crystal	case	method	remark	result
O₇₁.₄₃Ta₂₈.₅₇ glass	Eu substitutional on Ta (Eu_Ta), mean of the individual site values	HSE	this method failed its lab check; a learned potential made the glass	(0/2−) thermodynamic transition level above the valence band edge 1.74 eV; (0/2−) thermodynamic transition level below the conduction band edge 3.14 eV
ZrO₂-TiO₂-Ta₂O₅-Lu₂O₃ glass (molar ratio 52.3:31.4:12.2:4.1)	-	r²SCAN+rVV10	a learned potential made the glass	harmonic heat capacity at 500 K 0.494 kJ/(kg K); harmonic heat capacity at 600 K 0.512 kJ/(kg K)